Formula  Symmetry  Case  measured  Functional  Remark  Result
La2TiNbGe2  P-4m2  -  -  MACE-MPA-0 (machine-learned potential)  -  lowest zone-centre optic mode frequency (negative when imaginary) 64.67 cm^-1
W3Cr5  P4/mmm  -  -  r2SCAN  -  cell length a 2.975 Å; c-axis length 11.87 Å; D_calc 12.83 g cm⁻³; mean nearest-neighbour (NN) spacing 2.555 Å
Sc3Co2Ga  P4/mmm  -  -  SevenNet-l3i5 (machine-learned potential)  -  volume per atom 16.7 A^3/atom
NiTe2  Pnnm  -  -  optB86b-vdW  -  density of electronic states g(E) within roughly 0.2 eV on either side of the Fermi level 0.588 states/eV per atom
ordered NiAl0.5Ga0.5  P4/mmm  -  -  HSE12  -  calculated bandgap energy 0.00 eV
TiRh5  Cmmm  -  -  r2SCAN  -  lowest zone-centre optic mode frequency (negative when imaginary) 135.5 cm^-1
4H-germanium  -  -  Ge (diamond, Fd-3m): highest zone-centre phonon = 300.6 cm⁻¹ (Raman)  Tersoff (force field)  without LO-TO splitting  highest phonon wavenumber at q = 0 (without LO–TO splitting) 330 cm^-1
ordered Si0.3Ge0.7  R3m  +2% biaxial (0001) strain at constant perpendicular cell length  -  r2SCAN  -  mean nearest-neighbour (NN) spacing 2.438 Å; shortest Ge–X distance (X in the first shell) 2.411 Å; longest Ge–X distance (X = first-shell neighbor) 2.473 Å
WSi  P2_13  using the CrSi cell parameters  -  vdW-DF3-opt2  -  density of electronic states g(E) within roughly 0.2 eV on either side of the Fermi level 0.487 states/eV per atom
Ag2ZnSiSSe3  Cm  -2.4% biaxial strain in the (100) plane  -  PBEsol  -  lowest zone-centre optic mode frequency (negative when imaginary) 33.04 cm^-1
TiNbCr4  F-43m  -  -  HSE06  -  volume per atom 13.2 A^3/atom
Rb2CdF2Cl2  I4/mmm  P = 4.5 GPa  -  r2SCAN  -  static k value 5.3
ordered Li0.5Na0.5Cl  I-42d  -  -  r2SCAN  -  electron band mass 0.49 m_e
Cd2HgMgTe4  Pmm2  -  -  HISS  -  electron band mass 0.12 m_e
HfRuCuSi2  I-4m2  +0.75% biaxial strain parallel to (001)  -  PBEsol  without LO-TO splitting  highest phonon wavenumber at q = 0 (without LO–TO splitting) 536 cm^-1
Cu2GeO3  Cc  -  -  PBEsol  -  Hill shear modulus 22.59 GPa; modulus of elasticity (Hill average) 61.54 GPa; VRH Poisson's ratio 0.362; longitudinal sound speed in the polycrystalline material 4.320 km s⁻¹; vt (polycrystal) 2.007 km s⁻¹; Debye characteristic temperature from elastic data 292.1 K